When dissolved Fe in Mo2C (space group Pbcn) (rich limits set by the pure elements or spontaneous vacancies, ignoring other compounds) is calculated with PBEsol on r2SCAN geometries (remark: the same calculation in r2SCAN missed its lab check), the Mo-rich equilibrium activation enthalpy of diffusion via V_Mo, with its most stable site as the zero of energy is 5.26 eV and the Q (V_Mo mechanism, equilibrium, C-rich, from the most stable site) is 4.95 eV.